Computed values

Within transition-state theory on HSE06-D3(BJ)//r2SCAN+rVV10, the reaction O-H* + RuCpEt(CO)2 → O-Ru(C5H5)(CO)2* + C2H6 (RuCpEt(CO)2 = dicarbonyl(cyclopentadienyl)(ethyl)ruthenium) at a full inhibitor layer of (dimethylamino)trimethylsilane (bound by SiMe3(NMe2) + H* → SiC3H9* + C2H7N; 2.8 per nm²), less one molecule per cell, on OH-terminated amorphous SiO2 (4.1 OH nm⁻²) (at a gas pressure of 10 Pa, in a 1.45 nm² simulation cell) (remark: not checked against measurements; a spectator ligand has slipped on or left its metal; one patch of a glass that a learned potential made; the slab has a lower form; with estimated vibrations) is found to have a log10(r_net / s⁻¹) per site at 150 °C, competing reactions neglected of -25.7, a log10(r_net / s⁻¹) per site at 250 °C, competing reactions neglected of -21.0 and a log10(r_net / s⁻¹) per site at 350 °C, competing reactions neglected of -17.8.